DFT results

## Ga3B4P7 (R3m)
PET-OMat-S (machine-learned potential) results
remark: without LO-TO splitting
highest optical phonon frequency at Γ: 746 cm-1

## orthorhombic PtGe
r2SCAN+D3(BJ)-ATM results
mean density of states in a window of roughly ±0.2 eV centred on EF: 0.231 states/eV per atom

## PbGe2SeTe2 (P3m1, no. 156)
r2SCAN+rVV10 results
D_calc: 6.780 g/cm3
nearest-neighbor distance averaged over all atoms: 2.856 Å
lattice parameter along the a axis: 4.216 Å
c: 10.92 Å
average Pb-site bond length (3 nearest neighbors): 2.887 Å

## Ca6SSe3Te2 (C2/m, no. 12)
GGA-PBEsol results
remark: doubtful
effective mass of electrons: 0.36 mₑ

## K2CdGeS4 (I-4)
SevenNet-0+D3(BJ) (machine-learned potential) results
ΔEf: -0.96 eV/atom

## CuSi (Immm, no. 71), at 7.5 GPa
GGA-PBEsol results
remark: without LO-TO splitting
highest optical phonon frequency at Γ: 466 cm-1

## Ac2YTl3Te6 (C2/m, no. 12), (010)-plane biaxial strain: -1%
r²SCAN results
E_strain: 1.410 meV atom⁻¹
average in-plane normal stress (+ tensile, − compressive): -0.592 GPa

## Hf4Pd (I4/mmm)
PET-MAD-S 1.6 (machine-learned potential) results
bulk elastic modulus: 95 GPa

## Si3C (R3m, no. 160), at 5 GPa
LDA results
mean density of states in a window of roughly ±0.2 eV centred on EF: 0.228 states/eV per atom
mean magnitude of the group velocity on the Fermi surface: 8.669 10⁵ m/s

## Ru2Ni2GeSi (P4mm)
r²SCAN results
D_calc: 9.176 g/cm3
nearest-neighbor distance averaged over all atoms: 2.361 Å
lattice parameter along the a axis: 3.525 Å
c: 6.120 Å
average Ru-site bond length (13 nearest neighbors): 2.778 Å

## In2GaAl2As5 (I-4m2)
DD-r2SCANH+SOC results
calculated electronic band gap: 1.34 eV

## InGa3AlN5 (R3m, no. 160)
HSE06 results
mean atomic volume: 12.0 A^3/atom